{"formula": "NaSnHBr2", "sg": "#123", "xc": "DFT (PBE)", "ρ_calc [g/cm3]": 3.553, "average nearest-neighbour interatomic distance [Å]": 2.709, "cell parameter a [Å]": 5.897, "length of lattice vector c [Å]": 4.067, "average of the 2 shortest interatomic distances from the H site [Å]": 2.033}
{"formula": "Pb2Si6CGe7", "sg": "P3m1", "xc": "DFT (PBEsol)", "density of states within about 0.4 eV of the Fermi energy [states/eV per atom]": 0.212}